Simulation summary

We ran a mean-field microkinetic model on RPBE//rev-vdW-DF2 (worse than guessing on published processes) on thermal ALD of Ru on Ru(10-15) from Ru(PhEt)(chd), then O2 (doses: 10 Pa for 2 s then 100 Pa for 10 s, with 5 s purges, PhEt: ethylbenzene, chd: 1,3-cyclohexadiene) (remark: this model missed its lab check; every site acts as a step edge in the model; the precursor already loosens a ligand as it lands; the model has no sink for the precursor's carbon, so any that stays limits growth; saturation is unsure, as dense layers rebuild the surface) and found that its lowest deposition temperature within the ALD window, scanned from 50 to 400 °C is 200 °C.